Computed values

Task: estimate the the RPA on a reaction (on r2SCAN's orbitals) result for cubic potassium magnesium hydride in Pm$\bar{3}$m.
Answer: mean ΔE$_{RPA}$ for complete H$_2$ loss 1.23 eV per molecule

Task: estimate the the RPA on a reaction (on r2SCAN's orbitals) result for tetragonal K$_4$Mg$_3$H$_{10}$ in I4/mmm.
Answer: mean ΔE$_{RPA}$ for complete H$_2$ loss 1.25 eV per molecule